First-principles data

According to mBEEF, Ca2Co3As4 (space group P4mm) has a cell volume per atom of 17 A^3/atom.
At the WC level, RbTl3I4 (space group Cmmm) shows a cell volume per atom of 42 A^3/atom.
According to r²SCAN, trigonal Mg2 S4 Si1 (space group P-3m1) (+1% uniaxial strain along [11-20]) has a cell volume per atom of 20 A^3/atom.
At the GGA-PBEsol level, tetragonal Fe5 Mn1 Pd2 (space group I4/mmm) shows a cell volume per atom of 13 A^3/atom.